{"formula": "Ti2CoGa", "sg": "P4/mmm", "case": "(110) surface, 7.8 Å film", "xc": "v2-sregTM", "electron work function [eV]": 4.27}
{"formula": "tetragonal Nb3B2", "sg": "P4/mbm", "case": "boron-site bromine, on 1 of 12 sublattice sites", "xc": "PET-OMat-S (machine-learned potential)", "ΔE_sub [eV]": 4.32}
{"formula": "rhombohedral Sr3Pd7Al2", "sg": "R-3m", "xc": "r2SCAN", "volume per atom [Å^3/atom]": 19.5}
{"formula": "rock salt InSe", "sg": "Fm-3m", "case": "indium-site tungsten, on 1 of 16 sublattice sites", "xc": "MS1", "remark": "doubtful: it includes the strain energy of another functional's geometry", "ΔE_sub [eV]": 1.74}
{"formula": "rhombohedral LiInPb2O6", "sg": "R3", "xc": "HSE06", "theoretical largest gap near E_F [eV]": 1.663, "theoretical energy separation between the highest filled and lowest empty states [eV]": 1.663}
{"formula": "orthorhombic InGa3AlP5", "sg": "Imm2", "xc": "HSE06", "remark": "doubtful: it includes the strain energy of another functional's geometry", "formation energy per atom [eV/atom]": -0.51}
{"formula": "BeNaAgSiSe4", "sg": "I-4", "xc": "r2SCAN", "volume per atom [Å^3/atom]": 23.0}
{"formula": "Hg2ZnS3", "sg": "Cmc21", "xc": "Stillinger-Weber (force field)", "B_0 [GPa]": 70}
{"formula": "hexagonal ZnMoN2", "sg": "P63mc", "case": "(11-20) surface, 7.2 Å slab", "xc": "SG4", "ionization potential [eV]": 3.83}
{"formula": "orthorhombic BaPdZn2", "sg": "Cmcm", "case": "(001) surface, 7.6 Å slab", "xc": "HSE06", "theoretical E_g [eV]": 0.00}
{"formula": "CsCl-type CaPd", "sg": "Pm-3m", "case": "neutral oxygen interstitial, 32-atom supercell, Ca-rich conditions", "xc": "SevenNet-l3i5 (machine-learned potential)", "formation energy [eV]": -2.95}
{"formula": "Ga2AlN2P", "sg": "Imm2", "case": "(100) surface, 8.5 Å film", "xc": "PBEsol", "conduction band minimum below the vacuum level [eV]": 3.90}
{"formula": "orthorhombic K2AgAs", "sg": "Cmcm", "xc": "r2SCAN", "theoretical largest gap near E_F [eV]": 1.480, "theoretical energy separation between the highest filled and lowest empty states [eV]": 1.480}
{"formula": "monoclinic TiVO4", "sg": "C2/m", "case": "(001) surface, 6.2 Å slab", "xc": "MVS", "maximum local spin moment [μ_B]": 0.947}
{"formula": "RbHS", "sg": "P21/m", "case": "(010) surface, 15.1 Å film", "xc": "PBEsol", "surface energy per unit area [J/m^2]": 0.20}
{"formula": "NbMo3C2N2", "sg": "P-6m2", "case": "neutral C-on-N antisite, 32-atom cell, from the pure elements", "xc": "PBEsol", "formation energy [eV]": 1.62}
{"formula": "tetragonal Ag2CdGeS4", "sg": "I-4", "xc": "PET-OMat-S (machine-learned potential)", "volume per atom [Å^3/atom]": 23.7}
{"formula": "tetragonal Sc3ZnAl2", "sg": "P4/mmm", "xc": "SevenNet-l3i5 (machine-learned potential)", "remark": "doubtful: it relaxed to a cell whose proportions differ from the given one's by over 8%; without LO-TO splitting", "maximum zone-center phonon frequency (no LO-TO splitting) [cm-1]": 275}
{"formula": "tetragonal Ca2PtAuN", "sg": "P4/mmm", "case": "neutral antisite platinum on the gold sublattice, 30-site supercell, all Δμ = 0 relative to the elemental phases", "xc": "r2SCAN+SOC", "formation energy [eV]": 0.14}
{"formula": "monoclinic Cd4ZnS3Se2", "sg": "Cm", "xc": "LDA", "remark": "doubtful: it includes the strain energy of another functional's geometry", "formation energy per atom [eV/atom]": -0.63}
{"formula": "tetragonal BaMnFeP2", "sg": "I-4m2", "case": "(100) surface, 3.8 Å slab", "xc": "PBEsol", "theoretical E_g [eV]": 0.00}
{"formula": "monoclinic LuHOS", "sg": "P21/m", "xc": "PBEsol", "G_Hill [GPa]": 34.60, "Young's modulus (Voigt–Reuss–Hill average) [GPa]": 90.61, "VRH Poisson's ratio": 0.310, "v_L (polycrystal) [km/s]": 4.382, "polycrystalline shear wave velocity [km/s]": 2.301, "Debye temperature Θ_D from the average sound velocity [K]": 316.1}
{"formula": "CsNaCd2Sb2", "sg": "P-3m1", "xc": "LDA", "remark": "doubtful: it includes the strain energy of another functional's geometry", "formation energy per atom [eV/atom]": -0.39}
{"formula": "tetragonal Zr2FeIn", "sg": "P4/mmm", "xc": "PBEsol", "lattice parameter a [angstrom]": 3.143, "c lattice constant [angstrom]": 7.520, "density [g/cc]": 7.893, "mean nearest-neighbour distance [angstrom]": 2.816, "separation of the closest pair of atoms [angstrom]": 2.709}